First-principles data

At the BEEF-vdW level, a neutral interstitial H atom in Ag7Pd2Ca3 (space group C2/m) (36-atom cell, chemical potentials of the pure elements) (remark: doubtful: it includes the strain energy of another functional's geometry) shows a formation energy of 0.29 eV.
At the DFT (PBEsol) level, a neutral Ga vacancy (5-fold site) in Ga3Pd4La2Si (space group C222) (30-atom cell, chemical potentials of the pure elements) shows a formation energy of 2.05 eV.
At the r2SCAN meta-GGA level, a neutral Bi vacancy in BiInAg (space group F-43m) (24-atom cell, chemical potentials of the pure elements) shows a formation energy of 0.46 eV.
At the r2SCAN meta-GGA level, neutral Ti on the Cu site in Ga2CuIr2MnTi2 (space group P-4m2) (32-atom cell, chemical potentials of the pure elements) shows a formation energy of -0.29 eV.
According to r2SCAN meta-GGA, neutral As on the Sb site in Al4P2AsSb (space group Amm2) (48-atom cell, chemical potentials of the pure elements) has a formation energy of -1.13 eV.
According to DFT-LDA, a neutral Ti vacancy (site 1 of 2) in AlCuTi6 (space group P-6m2) (24-atom cell, chemical potentials of the pure elements) (remark: doubtful: it includes the strain energy of another functional's geometry) has a formation energy of 2.37 eV.
At the MACE-MPA-0 (machine-learned potential) level, a neutral Be vacancy in ZnBeS2 (space group I-42d) (32-atom cell, chemical potentials of the pure elements) shows a formation energy of 3.91 eV.
At the MACE-MPA-0+D3(BJ) (machine-learned potential) level, a neutral In-on-Mg antisite in MgInBi (space group F-43m) (24-atom cell, from the pure elements) shows a formation energy of 0.49 eV.
At the DFT (PBEsol) level, a neutral Ba vacancy (7-fold site) in Ag3MgBa3 (space group P-1) (28-atom cell, chemical potentials of the pure elements) shows a formation energy of 1.81 eV.
According to PET-OMat-S (machine-learned potential), neutral Al on the Ti site in Al3Pd4Ti (space group R-3m) (32-atom cell, chemical potentials of the pure elements) has a formation energy of -0.52 eV.
At the HSE06 hybrid DFT level, a neutral P vacancy in Ga2In3P2Sb3 (space group C2) (30-atom cell, chemical potentials of the pure elements) (remark: doubtful: it includes the strain energy of another functional's geometry) shows a formation energy of 2.92 eV.
At the PET-OMat-S (machine-learned potential) level, a neutral Ge vacancy in VTaGe (space group P4/nmm) (24-atom cell, chemical potentials of the pure elements) shows a formation energy of 3.15 eV.
At the SevenNet-0 (machine-learned potential) level, a neutral Rh vacancy in InNiRhZr (space group F-43m) (32-atom cell, chemical potentials of the pure elements) shows a formation energy of 1.32 eV.
At the vdW-DF3-opt1 level, a neutral Pd vacancy (site 1 of 3) in AuPd3Ca2Si4 (space group P-4m2) (40-atom cell, chemical potentials of the pure elements) (remark: doubtful: it includes the strain energy of another functional's geometry) shows a formation energy of 2.11 eV.
According to HSE06 hybrid DFT, a neutral interstitial O atom in Ni6CoMn (space group C2/m) (32-atom cell, chemical potentials of the pure elements) (remark: doubtful: it includes the strain energy of another functional's geometry) has a formation energy of -0.24 eV.
At the MS0 level, a neutral Hf vacancy (site 3 of 3) in TiNb3Hf3C7 (space group Cm) (42-atom cell, chemical potentials of the pure elements) (remark: doubtful: it includes the strain energy of another functional's geometry) shows a formation energy of 7.92 eV.
According to r2SCAN meta-GGA, neutral Cu on the Te site (next to 3 Cu and 1 In) in InCuTe2 (space group Pmn2_1) (32-atom cell, chemical potentials of the pure elements) (remark: doubtful: a label or description may not fit the structure that was computed) has a formation energy of 2.05 eV.
At the MACE-MPA-0 (machine-learned potential) level, a neutral interstitial O atom in Rh5Ru4 (space group I4/mmm) (rhodium-rich, 27 atoms/cell) shows a formation energy of 1.52 eV.
According to DFT (PBEsol), a neutral interstitial Ar atom in CaCu5-type Pt5Sr (strontium-rich, 36 atoms/cell) has a formation energy of 3.92 eV.
At the DFT (PBEsol) level, a neutral Zr vacancy in Ti3ZrGe2 (space group I4mm) (30-atom cell, chemical potentials of the pure elements) shows a formation energy of 4.03 eV.
At the r²SCAN+rVV10 level, neutral interstitial Cd in Hg2CdS2Se (space group C2) (24-atom cell, chemical potentials of the pure elements) (remark: doubtful: it includes the strain energy of another functional's geometry) shows a formation energy of 1.26 eV.
According to r2SCAN meta-GGA, a neutral interstitial Ar atom in CuBa2Si2O7 (space group C2/c) (24-atom cell, chemical potentials of the pure elements) (remark: doubtful: two programs disagree under PBEsol) has a formation energy of 2.06 eV.
At the HSE06 hybrid DFT level, a neutral Sn vacancy in Sn3AuCa3Ge2 (space group P31m) (27-atom cell, chemical potentials of the pure elements) (remark: doubtful: it includes the strain energy of another functional's geometry) shows a formation energy of 0.33 eV.
At the optB88-vdW level, a neutral interstitial B atom in TiLaGe3 (space group P6_3/mmc) (30-atom cell, chemical potentials of the pure elements) (remark: doubtful: it includes the strain energy of another functional's geometry) shows a formation energy of 2.70 eV.
At the rev-vdW-DF2 level, a neutral Si vacancy (site 5 of 5) in GeSi11 (space group P31m) (silicon-rich, 36 atoms/cell) (remark: doubtful: it includes the strain energy of another functional's geometry) shows a formation energy of 3.16 eV.
At the MACE-MPA-0+D3(BJ) (machine-learned potential) level, a neutral Te vacancy (6-fold site) in Bi2Sb2Se3Te3 (space group C2/m) (30-atom cell, from the pure elements) shows a formation energy of 1.94 eV.
At the DFT-LDA level, neutral interstitial Te in Ga3InTe3S (space group P3m1) (32-atom cell, chemical potentials of the pure elements) (remark: doubtful: it includes the strain energy of another functional's geometry) shows a formation energy of 1.53 eV.
According to r²SCAN+SOC, a neutral Ti vacancy (next to 4 Mo and 10 Ti) in Ti4Mo (space group P-1) (30-atom cell, Ti-rich) (remark: doubtful: it includes the strain energy of another functional's geometry) has a formation energy of 0.70 eV.
At the r²SCAN+SOC level, a neutral Ge vacancy (site 6 of 7) in Ge13C (space group I-4m2) (carbon-rich, 28 atoms/cell) (remark: doubtful: it includes the strain energy of another functional's geometry) shows a formation energy of 2.80 eV.
At the DFT (PBEsol) level, a neutral Ni vacancy (site 1 of 5) in Ni8PtFe3 (space group P2/m) (24-atom cell, chemical potentials of the pure elements) shows a formation energy of 1.93 eV.
At the r2SCAN meta-GGA level, neutral Ga on the In site (site 2 of 2) in GaIn2As3 (space group P2_1) (24-atom cell, chemical potentials of the pure elements) shows a formation energy of -0.06 eV.
At the r2SCAN meta-GGA level, neutral Sb on the Ga site in Ga2Ni5Sb (space group I4/mmm) (32-atom cell, chemical potentials of the pure elements) shows a formation energy of 1.79 eV.